Simulation summary

Task: estimate the RPBE at r2SCAN's lattice result for B on Ge's site in α-quartz GeO2 (P3121) (charge -1, C2 symmetry).
Answer: interatomic distance d_B–O from the defect B, averaged over 4 adjacent O atoms 1.495 Å